At the DD-PBE0 on HSE06 geometries level, interstitial Ru in 4H-SiC (P63mc) (4H polytype, charge +1, spin 1/2, about Cs symmetry) shows a net spin on all the C atoms of 0.19 electrons, a net spin on all the Ru atoms of 0.50 electrons and a net spin on all the Si atoms of 0.31 electrons.